First-principles data

Within DFT-r2SCAN, a freestanding 0.78 nm (110) film of TaN (Fm-3m) (5-layer slab at 300 K, current in the [001] direction) (remark: not checked against measurements; magnetic here, unlike the bulk, perhaps spuriously) is found to have a ballistic electrical conductance per unit width with a rigid -0.2 eV shift of the Fermi level of 9.38 G₀/nm, a ballistic electrical conductance per unit width with a rigid -0.1 eV shift of the Fermi level of 9.12 G₀/nm, a ballistic electrical conductance per unit width with a rigid +0.1 eV shift of the Fermi level of 8.34 G₀/nm and a ballistic electrical conductance per unit width with a rigid +0.2 eV shift of the Fermi level of 7.53 G₀/nm.
A freestanding 1.28 nm (0001) film of WC (P-6m2) (9-atomic-layer slab, W termination on both surfaces, ordered F overlayer adsorbed on the upper one at a coverage of 6.8 atoms/nm², 300 K, current ∥ [1-100]) was studied in PBEsol + non-self-consistent spin-orbit coupling on rescaled r2SCAN geometries (remark: not checked against measurements), where its ballistic conductance normalised to width equals 6.40 G₀/nm, its specific ballistic conductance Gb/A equals 0.390 ×10¹⁵ S/m², its bulk-normalized ballistic conductance per area equals 1.31, its electrical conductivity normalized to the bulk value for the same constant relaxation time equals 1.13 and its fraction of the adsorbate-free film's ballistic conductance along the same lattice direction equals 0.909.
Within DFT-r2SCAN, a freestanding 1.18 nm (111) film of Mo (Im-3m) (13 atomic planes, ordered array of 5.8 Cl adatoms per nm² on the upper surface, at 300 K, current flow in the [10-1] direction) (remark: not checked against measurements) is found to have a ballistic electrical conductance per unit width with a rigid -0.2 eV shift of the Fermi level of 6.53 G₀/nm, a ballistic electrical conductance per unit width with a rigid -0.1 eV shift of the Fermi level of 6.09 G₀/nm, a ballistic electrical conductance per unit width with a rigid +0.1 eV shift of the Fermi level of 6.65 G₀/nm and a ballistic electrical conductance per unit width with a rigid +0.2 eV shift of the Fermi level of 5.16 G₀/nm.
A free-standing 1.1 nm thick (110) film of Co (Fm-3m) (9 atomic layers, 300 K, current along [001]) was studied in DFT-PBEsol (remark: not checked against measurements; a lower magnetic state may have been missed), where its ballistic electrical conductance per unit width with a rigid -0.2 eV shift of the Fermi level equals 18.2 G₀/nm, its ballistic electrical conductance per unit width with a rigid -0.1 eV shift of the Fermi level equals 19.9 G₀/nm, its ballistic electrical conductance per unit width with a rigid +0.1 eV shift of the Fermi level equals 19.5 G₀/nm and its ballistic electrical conductance per unit width with a rigid +0.2 eV shift of the Fermi level equals 19.2 G₀/nm.
A freestanding 0.62 nm (110) film of CoSi (P2_13) (12-layer slab, both surfaces Si-terminated, cut 0.58 Å above the underlying Co/Si layer, 3.7 Cl atoms/nm² ordered on the upper surface only, T = 300 K, transport along [1-10]) was studied in RPBE on rescaled r2SCAN geometries (remark: not checked against measurements; functionals differ widely on its moments), where its ballistic electrical conductance per unit width with a rigid -0.2 eV shift of the Fermi level equals 2.01 G₀/nm, its ballistic electrical conductance per unit width with a rigid -0.1 eV shift of the Fermi level equals 2.67 G₀/nm, its ballistic electrical conductance per unit width with a rigid +0.1 eV shift of the Fermi level equals 2.70 G₀/nm and its ballistic electrical conductance per unit width with a rigid +0.2 eV shift of the Fermi level equals 2.58 G₀/nm.
Within PBEsol on rescaled r2SCAN geometries, a freestanding 1.24 nm (10-10) film of Ta2N (P-3m1) (14 atomic layers, symmetric Ta termination, as-cut d12 = 0.89 Å to the subsurface Ta layer, T = 300 K, I ∥ [1-210]) (remark: not checked against measurements; functionals differ widely on its moments) is found to have a ballistic conductance normalised to width of 10.4 G₀/nm, a specific ballistic conductance Gb/A of 0.650 ×10¹⁵ S/m², a bulk-normalized ballistic conductance per area of 0.939 and an electrical conductivity normalized to the bulk value for the same constant relaxation time of 0.467.
Within PBEsol on rescaled r2SCAN geometries, a freestanding 1.04 nm (111) film of AuAl2 (Fm-3m) (9 atomic planes, Al termination top and bottom, bulk-truncated d12(Al–Au) = 0.87 Å, 300 K, I ∥ [1-21]) (remark: not checked against measurements) is found to have a ballistic conductance normalised to width of 9.57 G₀/nm, a specific ballistic conductance Gb/A of 0.714 ×10¹⁵ S/m², a bulk-normalized ballistic conductance per area of 0.956 and an electrical conductivity normalized to the bulk value for the same constant relaxation time of 0.654.
Within DFT-r2SCAN, a freestanding 0.71 nm (111) film of Ag (Fm-3m) (3 atomic planes, ordered array of 6.9 F adatoms per nm² on the upper surface, at 300 K, current flow in the [10-1] direction) (remark: not checked against measurements) is found to have a ballistic conductance normalised to width of 5.38 G₀/nm, a specific ballistic conductance Gb/A of 0.586 ×10¹⁵ S/m², a bulk-normalized ballistic conductance per area of 0.646, an electrical conductivity normalized to the bulk value for the same constant relaxation time of 0.490 and a fraction of the adsorbate-free film's ballistic conductance along the same lattice direction of 0.612.
Within PBEsol + non-self-consistent spin-orbit coupling on rescaled r2SCAN geometries, a freestanding 2.29 nm (110) film of OsSi (Pm-3m) (11-layer slab at 300 K, current in the [1-10] direction) (remark: not checked against measurements) is found to have a ballistic electrical conductance per unit width with a rigid -0.2 eV shift of the Fermi level of 14.4 G₀/nm, a ballistic electrical conductance per unit width with a rigid -0.1 eV shift of the Fermi level of 12.1 G₀/nm, a ballistic electrical conductance per unit width with a rigid +0.1 eV shift of the Fermi level of 8.80 G₀/nm and a ballistic electrical conductance per unit width with a rigid +0.2 eV shift of the Fermi level of 8.33 G₀/nm.
Within RPBE on rescaled r2SCAN geometries, a freestanding 1.43 nm (112) film of Pt2Si (I4/mmm) (7-layer slab at 300 K, current in the [11-1] direction) (remark: not checked against measurements) is found to have a ballistic conductance normalised to width of 11.2 G₀/nm, a specific ballistic conductance Gb/A of 0.602 ×10¹⁵ S/m², a bulk-normalized ballistic conductance per area of 0.768 and an electrical conductivity normalized to the bulk value for the same constant relaxation time of 0.593.
Within RPBE on rescaled r2SCAN geometries, a freestanding 2.95 nm (001) film of NbAs (I4_1md) (asymmetric slab of 20 atomic layers, ordered N adlayer (8.3 atoms/nm²) on the Nb-terminated top surface, 300 K, transport along the lower-conductivity in-plane <100> direction) (remark: not checked against measurements) is found to have a ballistic electrical conductance per unit width with a rigid -0.2 eV shift of the Fermi level of 12.4 G₀/nm, a ballistic electrical conductance per unit width with a rigid -0.1 eV shift of the Fermi level of 10.8 G₀/nm, a ballistic electrical conductance per unit width with a rigid +0.1 eV shift of the Fermi level of 5.47 G₀/nm and a ballistic electrical conductance per unit width with a rigid +0.2 eV shift of the Fermi level of 4.93 G₀/nm.
Within DFT-r2SCAN, a freestanding 1.03 nm (100) film of Ta2Si (I4/mcm) (10 atomic planes, both outermost planes Si, [010] transport at 300 K) (remark: not checked against measurements) is found to have a ballistic conductance normalised to width of 3.84 G₀/nm, a specific ballistic conductance Gb/A of 0.289 ×10¹⁵ S/m², a bulk-normalized ballistic conductance per area of 0.703 and an electrical conductivity normalized to the bulk value for the same constant relaxation time of 0.585.